First-principles data

We ran LDA on ordered SnS0.5Te0.5 [P4/mmm, no. 123] and found that its volume is 27 Å³/atom.